First-principles data

H-covered Ge(110) with one adatom bound to each topmost Ge, etch step (*Ge)Ge(OH)3 + H2O(g) + NH3(g) → *GeH + Ge(OH)4(g) + NH3(g) (H2O breaking the last Ge-Ge back bond, with NH3 as the proton's relay; once the site has reacted with 2 H2O), 1.36 nm² slab model | HSE06-D3(BJ)//r2SCAN+rVV10 (remark: its k-points omit Γ, so the gap may be too wide; may include the relief of strain in an etched pit) | calculated thin-slab E<sub>gap</sub> incl. surface states after reaction and desorption of any volatile product: 2.52 eV | highest occupied eigenvalue of the reacted slab, referenced to the vacuum level, with no gas-phase products present: -5.19 eV | vacuum-referenced energy of the slab's lowest unoccupied state after reaction and desorption of any volatile product: -2.67 eV